First-principles data

formula	case	method	remark	result
I/Si(111), coverage 1.3 I nm⁻², adsorbed on the clean 2×2 adatom/rest-atom reconstruction	reaction I(g) → I(surface), A = 1.53 nm² per surface cell	rev-vdW-DF2//r²SCAN+rVV10	r2SCAN+rVV10 missed its lab check on metals; a rebuilt layer, which a real surface needn't reach	mean reaction energy between zero coverage and this coverage -3.04 eV
germanium (100)-(2×1) with a single hydrogen on each dimer atom, after 4.7 H per nm² are replaced by fluorine	reaction H(surface) + 1/2 F2(g) → F(surface) + 1/2 H2(g), A = 1.28 nm² per surface cell	RPBE//r²SCAN+rVV10	r2SCAN+rVV10 missed its lab check on metals	mean reaction energy between zero coverage and this coverage -2.93 eV
GaN(10-10), with one OH on each top Ga and one H on each top N, after replacing 6.1 OH per nm² by Br	reaction OH(surface) + HBr(g) → Br(surface) + H2O(g), 0.99 nm² cell	HSE06//r²SCAN+rVV10	not checked against measurements	mean reaction energy between zero coverage and this coverage -0.37 eV; mean energy of reaction for raising the coverage from 4.1 per nm² to this value -0.10 eV
bare Rh(111) following sulfur adsorption, 5.4 × 10¹⁴ cm⁻² S added	reaction S(g) → S(surface), A = 0.75 nm² per surface cell	RPBE//r²SCAN+rVV10	r2SCAN+rVV10 missed its lab check; r2SCAN+rVV10's magnetism here may be an artefact	mean reaction energy between zero coverage and this coverage -4.80 eV